- Na$_{2}$H$_{2}$OSe in Pm, monoclinic: PBE+D3(BJ) (remark: doubtful) hole effective mass (harmonic mean over directions) 0.962 mₑ
- WO$_{2}$Cl$_{2}$ in Pmc2$_{1}$, orthorhombic: DFT-LDA (remark: doubtful) hole effective mass (harmonic mean over directions) 1.792 mₑ
- ordered Ta$_{0.5}$Nb$_{0.5}$N in Pc, monoclinic: DFT (PBEsol) (remark: doubtful) hole effective mass (harmonic mean over directions) 0.788 mₑ
- Mo$_{2}$W$_{2}$Se$_{7}$Te in P3m1, trigonal: GLLB-SC hole effective mass (harmonic mean over directions) 1.459 mₑ
- PbSrHfSnO6 in Pmmm: r2SCAN+rVV10 hole effective mass (harmonic mean over directions) 0.622 mₑ
- matlockite (PbFCl) in P4/nmm, tetragonal: DFT (PBEsol) (remark: doubtful) hole effective mass (harmonic mean over directions) 1.716 mₑ
- Sr2AlTaO6 in P4/mmm, +3.6% shear strain between [001] and [100]: revPBE (remark: doubtful) hole effective mass (harmonic mean over directions) 1.292 mₑ
- Zn$_{4}$Te$_{2}$SSe in Amm2, orthorhombic: DFT (PBEsol) hole effective mass (harmonic mean over directions) 0.204 mₑ
- GaAlSb2 in Cm, +3.6% uniaxial strain along [100], other dimensions held: DFT (PBE) hole effective mass (harmonic mean over directions) 0.083 mₑ
- SnSi$_{2}$O$_{6}$ in C2, monoclinic, +1.6% (001) biaxial strain: DFT (PBE) hole effective mass (harmonic mean over directions) 2.797 mₑ
- Janus SnSSe, -0.75% (0001) biaxial strain: PBE+D3(BJ) (remark: doubtful) hole effective mass (harmonic mean over directions) 0.599 mₑ
- K$_{3}$P (potassium phosphide) in P6$_{3}$/mmc, hexagonal, +5.4% shear, axes [1$\bar{1}$00] and [0001]: DFT-LDA (remark: doubtful) hole effective mass (harmonic mean over directions) 1.507 mₑ
- HgSiNP in P3m1: rSCAN hole effective mass (harmonic mean over directions) 0.298 mₑ
- Sr$_{3}$Ti$_{2}$SnO$_{9}$ (strontium titanium tin oxide) in P4/mmm, tetragonal, uniaxial strain ε = -0.8% along [001]: DFT (PBE) (remark: doubtful) hole effective mass (harmonic mean over directions) 1.151 mₑ
- CsCu$_{3}$S$_{2}$ (cesium copper sulfide) in P$\bar{3}$m1, trigonal: r2SCAN+D3(BJ) hole effective mass (harmonic mean over directions) 0.748 mₑ
- As$_{4}$P$_{3}$Cl$_{3}$ in Pc, monoclinic, +2.25% (001) biaxial strain: PBE+D3 (remark: doubtful) hole effective mass (harmonic mean over directions) 1.483 mₑ
- ordered ZnS$_{0.875}$Se$_{0.125}$ in P3m1, trigonal: PBE+D3 hole effective mass (harmonic mean over directions) 0.434 mₑ
- GeHf2O6 in C222: r2SCAN meta-GGA (remark: doubtful) hole effective mass (harmonic mean over directions) 2.804 mₑ
- tetragonal GaAgS$_{2}$: DFT (PBE) hole effective mass (harmonic mean over directions) 0.397 mₑ
- tetragonal SnK$_{2}$Cl$_{6}$, uniaxial strain ε = +3% along [001]: DFT (PBE) (remark: doubtful) hole effective mass (harmonic mean over directions) 1.987 mₑ
- BaSrTi$_{2}$O$_{6}$ (barium strontium titanium oxide) in P4/mmm, tetragonal, -2.4% (100) biaxial strain: revPBE (remark: doubtful) hole effective mass (harmonic mean over directions) 1.186 mₑ
- HfTiSiGeO8 in I-4m2: DFT (PBE) hole effective mass (harmonic mean over directions) 2.176 mₑ
- ordered Cd$_{0.25}$Zn$_{0.75}$S in P3m1, trigonal, +3% (0001) biaxial strain: mBJ hole effective mass (harmonic mean over directions) 0.938 mₑ
- BiGe$_{2}$SbTe$_{5}$ in P3m1, trigonal: DFT (PBE) hole effective mass (harmonic mean over directions) 0.058 mₑ
- SnGeSi$_{2}$O$_{8}$ in Imm2, orthorhombic, +1% (010) biaxial strain: BLYP hole effective mass (harmonic mean over directions) 1.421 mₑ
- RbK5Cl6 in C2/m, +1.5% biaxial strain in the (100) plane: DFT (PBEsol) hole effective mass (harmonic mean over directions) 1.614 mₑ, E$_{strain}$ 0.949 meV/atom, average in-plane stress (tensile positive) 0.364 GPa
- monoclinic WMgO$_{4}$, -3% (010) biaxial strain, out-of-plane dimension fixed: mBJ (remark: doubtful) hole effective mass (harmonic mean over directions) 1.753 mₑ
- NbTaLiNaO$_{6}$ in C2, monoclinic, uniaxial strain ε = -0.5% along [001]: DFT (PBE) hole effective mass (harmonic mean over directions) 1.991 mₑ, E$_{strain}$ 0.171 meV/atom, uniaxial stress (tension positive) -0.487 GPa
- WAs2O7 in P21/c: DFT (PBE) hole effective mass (harmonic mean over directions) 2.046 mₑ
- Zr3Si3N8 in P-6: r2SCAN meta-GGA (remark: doubtful) hole effective mass (harmonic mean over directions) 3.098 mₑ
- Sn2ZrTiO6 in Pmm2: rev-vdW-DF2 (remark: doubtful) hole effective mass (harmonic mean over directions) 0.502 mₑ
- Pb$_{2}$SnZrO$_{6}$ (lead tin zirconium oxide) in Fm$\bar{3}$m, cubic: DFT (PBE) (remark: doubtful) hole effective mass (harmonic mean over directions) 1.610 mₑ